Calculated properties

compound & space group & theory & splitting between majority- and minority-spin CBMs [eV] \\
\hline
cubic NaCrSe$_2$ & Fd-3m & DFT (r2SCAN) & 0.66 \\
cubic RbNiFeF$_6$ & F-43m & DFT (r2SCAN) & 1.35 \\